Calculated properties

compound & space group & case & functional & remark & result & measured \\
\hline
potassium tungsten silver fluoride (K2WAgF6) & Fm-3m & - & PBE & doubtful: a missing or small moment may come from starting with too little spin, or none & density of states within about 0.2 eV of the Fermi level 1.722 states/eV per atom & - \\
strontium gadolinium niobium oxide (SrGd2Nb2O9) & Cmc21 & - & PBE+U & - & formation energy -3.45 eV per atom & - \\
Al1 In2 P2 Sb1 & P3m1 & at the lattice parameters of In2AlAs2Sb & PBEsol & - & mean distance to the nearest neighbour 2.562 Å; mean distance from the P site to its 4 nearest neighbours 2.576 Å & - \\
Au1 Ga1 S1 Se1 & R3m & - & PET-MAD-S 1.6 (machine-learned potential) & doubtful: it includes the strain energy of another functional's geometry & formation energy -0.35 eV per atom & - \\
SrCaTi2O6 & I-42m & - & r2SCAN & - & volume 11.6 Å³ per atom & - \\
Ga2 N1 P1 & P3m1 & - & PBE & - & volume 16.1 Å³ per atom & - \\
titanium cobalt silicide (TiCoSi) & P-62m & biaxially strained by -0.5% in the (0001) plane & PBE & - & density of states within about 0.2 eV of the Fermi level 0.719 states/eV per atom; energy relative to the unstrained cell 0.500 meV/atom; mean in-plane stress, positive in tension -1.500 GPa & - \\
LuTaO4 & P-4m2 & - & PBE & without LO-TO splitting & highest zone-center phonon frequency 638 cm⁻¹ & - \\
ordered Hf1.5Zr0.5N & Amm2 & biaxially strained by +1.5% in the (100) plane & SCAN & - & density of states within about 0.2 eV of the Fermi level 0.421 states/eV per atom & - \\
CuCl2 & Fm-3m & - & MACE-MPA-0 (machine-learned potential) & doubtful: it includes the strain energy of another functional's geometry & energy relative to the P4/mmm structure 287.4 meV/atom & - \\
sodium iron sulfide (NaFe2S4) & P2/m & - & MACE-MPA-0 (machine-learned potential) & - & lowest optical phonon at the zone centre (negative if imaginary) -104.1 cm⁻¹ & - \\
β-Ge3N4 & P63/m & biaxially strained by +1% in the (0001) plane & SevenNet-0 (machine-learned potential) & - & volume 12.9 Å³ per atom & - \\
Al1 B1 Ga2 Sb4 & Cm & - & PBEsol & - & volume 25.8 Å³ per atom & - \\
NaCu2 & Fd-3m & on the lattice of NaAg2 & LDA & - & lowest optical phonon at the zone centre (negative if imaginary) 27.53 cm⁻¹ & - \\
Al1 B2 N3 & Cm & +2% axial strain in the [001] direction & PBE & - & lowest optical phonon at the zone centre (negative if imaginary) 160.5 cm⁻¹; mean electronic relative permittivity 4.837 & - \\
ordered In0.4Ga0.4Al0.2P & R3m & biaxially strained by -3.6% in the (0001) plane & r2SCAN+rVV10 & - & calculated band gap 1.01 eV & - \\
B2NP & R3m & -2.4% biaxial strain in the (0001) plane, other dimensions held & LDA & - & lowest optical phonon at the zone centre (negative if imaginary) 291.0 cm⁻¹ & - \\
Ta6NbC7 & Immm & -0.5% biaxial strain in the (001) plane & r2SCAN & - & lattice constant a 3.138 Å; lattice constant b 4.447 Å; lattice constant c 22.16 Å; density 13.56 g/cm³; mean distance to the nearest neighbour 2.221 Å; shortest distance from C to its first shell of neighbours 2.215 Å & - \\
ordered ZrSe1.5S0.5 & - & two-dimensional crystal & PBE & - & ionization potential 5.64 eV & - \\
La2CoSnO6 & Fm-3m & at 10 GPa & PBEsol & - & density of states within about 0.2 eV of the Fermi level 0.154 states/eV per atom; largest spin moment on one atom 0.001 μB & - \\
rock-salt ZrN & Fm-3m & at 4 GPa & PBEsol & - & lattice constant a 4.522 Å; density 7.557 g/cm³; mean distance to the nearest neighbour 2.261 Å; shortest distance from Zr to its first shell of neighbours 2.261 Å; longest distance from Zr to its first shell of neighbours 2.261 Å; change in volume -1.426 % & ZrN (NaCl type (B1), Fm-3m) at ambient pressure: a = 4.62 Å; ZrN (NaCl type, Fm-3m) at ambient pressure: density 7.349 g/cm³ (X-ray density) \\
ordered Mg2Ge0.5Si0.5O4 & P3m1 & +0.8% axial strain in the [0001] direction & PBEsol & - & mean electron effective mass 0.41 electron masses & - \\
ordered AgGa0.5Al0.5O2 & P-6m2 & biaxially strained by -0.8% in the (10-10) plane & PET-OMat-S (machine-learned potential) & - & energy relative to the unstrained cell 1.743 meV/atom; mean in-plane stress, positive in tension -2.950 GPa & - \\
Li2NiIn intermetallic & F-43m & under biaxial strain of +2.4% in the (111) plane, other dimensions fixed & PBEsol & - & mean distance to the nearest neighbour 2.641 Å; shortest distance from Ni to its first shell of neighbours 2.633 Å; longest distance from Ni to its first shell of neighbours 2.712 Å & - \\
Ta3Ni4 intermetallic & R-3 & - & LDA & - & density of states within about 0.4 eV of the Fermi level 1.007 states/eV per atom & - \\
cubic SrTiO3 & - & biaxially strained by -0.5% in the (001) plane & rigid-ion Morse (force field) & - & energy relative to the unstrained cell 0.492 meV/atom; mean in-plane stress, positive in tension -1.316 GPa & - \\
B3 AlAs & - & - & GLLB-SC & - & hole mass (harmonic mean over directions) 0.286 m_e & - \\
Al3 As1 P2 & P3m1 & - & PET-MAD-S 1.6 (machine-learned potential) & - & volume 21.3 Å³ per atom & - \\
wurtzite ZnS & P63mc & - & PBE & - & lattice constant a 3.846 Å; lattice constant c 6.307 Å; density 4.005 g/cm³; mean distance to the nearest neighbour 2.357 Å & a = 3.823, c = 6.261 Å (hexagonal, 299 K), density 4.09 g/cm³ (wurtzite 2H, X-ray density) \\
TaP & I41md & -1.5% uniaxial strain along [100] & r2SCAN & - & energy relative to the unstrained cell 3.055 meV/atom; uniaxial stress, positive in tension -4.325 GPa & - \\
chromium phosphide (Cr3P) & I-42m & under biaxial strain of -3% in the (110) plane, other dimensions fixed & PBE & - & density of states within about 0.4 eV of the Fermi level 0.951 states/eV per atom; mean in-plane stress, positive in tension -20.71 GPa & - \\
GaAl3As4 & Pmm2 & - & MACE-MPA-0 (machine-learned potential) & doubtful: it relaxed to a cell whose proportions differ from the given one's by over 8% & volume 22.4 Å³ per atom & - \\